Computed values

- wurtzite Zn0.67Mg0.33O with Sc on 8.33% of the cation sites and compensating vacancies on 4.17% of the cation sites, stress-free, one quasi-random Zn26Mg16Sc4O48 cell, single domain: HSE06 (remark: the same calculation in r2SCAN+rVV10 missed its lab check; functionals disagree widely) piezoelectric constant d33,f of a clamped film (along c) 14.69 pm/V
- polar orthorhombic (Pca21) ZrO2 with Al on 12.5% of the cation sites and compensating vacancies on 3.12% of the O sites, with the dopants clustered on neighbouring sites, stress-free, Zr28Al4O62 cell, single domain, axis 1 the long one and 3 along the polarization as counted from fluorite: HSE06 (remark: not checked against measurements) piezoelectric constant d33,f of a clamped film (along c) -8.08 pm/V
- gallium-doped ZrO2 in the polar Pca2_1 phase, Ga on 12.5% of cation sites with compensating V_O on 3.12% of O sites, biaxially strained (0%) (111) film, one Zr28Ga4O62 special quasi-random supercell, monodomain state, direction 1 the long axis and direction 3 the polar axis, with P measured from fluorite: PBEsol (remark: not checked against measurements; the polar phase is strongly distorted) piezoelectric constant d33,f of a clamped film (along its normal) -2.28 pm/V
- lutetium-doped HfO2 in the polar Pca2_1 phase, Lu on 6.25% of cation sites with compensating V_O on 1.56% of O sites, biaxially strained (+2%) (111) film, one Hf30Lu2O63 special quasi-random supercell, monodomain state, direction 1 the long axis and direction 3 the polar axis, with P measured from fluorite: r2SCAN (remark: not checked against measurements) piezoelectric constant d33,f of a clamped film (along its normal) -0.15 pm/V